First-principles data

PET-OMAD-S (machine-learned potential) predicts that Ga2CS (P3m1) (+1% equibiaxial strain in (0001)) (remark: without LO-TO splitting) has a top optical phonon of 617 cm⁻¹.
PBE+D3(BJ) predicts that GeSi4C7 (P-6) has a lattice constant a of 5.229 Å, a lattice constant c of 6.512 Å, a density of 2.898 g/cm³, a mean distance to the nearest neighbour of 1.674 Å, a shortest distance from Ge to its first shell of neighbours of 1.949 Å and a longest distance from Ge to its first shell of neighbours of 1.949 Å.
HSEsol gives a freestanding sheet of ScSbSe3 a calculated band gap of 1.6 eV.
DFT (PBEsol) predicts that VMoCo2Si2 (Pmn21) (-0.75% equibiaxial strain in (001)) has a lattice constant a of 3.502 Å, a lattice constant b of 5.930 Å, a lattice constant c of 6.862 Å, a density of 7.479 g/cm³, a mean distance to the nearest neighbour of 2.316 Å and a shortest distance from V to its first shell of neighbours of 2.503 Å.
LAK gives ordered Mg0.6Cd0.4O (I4/mmm) (+2.4% (100) biaxial strain, out-of-plane dimension fixed) a mean electron mass of 0.26 electron masses.
SevenNet-0 (machine-learned potential) predicts that Mg2TiGeO6 (R3) has a volume of 10 Å³ per atom.
PET-OMAD-S (machine-learned potential) predicts that ordered InCaAs0.5Sb0.5 (P4mm) has an energy of formation of -0.5 eV per atom.
DFT-LDA gives CuAu-I Ga0.5Al0.5As (-1% strain applied along the [001] axis) a volume of 22 Å³ per atom.
DFT (PBEsol) predicts that In3AlO6 (R3) has an energy of formation of -2.0 eV per atom.
optB88-vdW gives Fe6PtAu (P4/mmm) a net moment of 2.0 μB per atom.
r2SCAN meta-GGA predicts that tungsten diphosphide (Cmc21) has a density of states within about 0.2 eV of the Fermi level of 0.168 states/eV per atom and an energy relative to the C2/m structure of -21.39 meV/atom.
PET-OMAD-S (machine-learned potential) gives YTaAg3Ga3 (P-4m2) a bulk modulus of 99 GPa.
DFT (PBE) gives BiRuO3 (R3c) a volume of 12 Å³ per atom.
PBE+D3(BJ) gives AuCuSn8 (C222) an energy of formation of 0.0 eV per atom.
MACE-MPA-0 (machine-learned potential) gives LiCaPbNbO6 (F-43m) (remark: without LO-TO splitting) a top optical phonon of 793 cm⁻¹.
AM05 predicts that fcc silver has a density of states within about 0.2 eV of the Fermi level of 0.262 states/eV per atom, a mean Fermi velocity of 14.20 10⁵ m/s, a shear modulus (Hill average) of 35.36 GPa, a Young's modulus (Hill average) of 96.21 GPa, an elastic constant C11 of 139.6 GPa and an elastic constant C12 of 102.4 GPa. Experiment gives it a shear modulus of 28 GPa (fcc), a Young's modulus of 75 GPa (fcc), a C11 of 124 GPa (A1, single crystal, 298 K, adiabatic) and a C12 of 93.4 GPa (A1, single crystal, 298 K, adiabatic).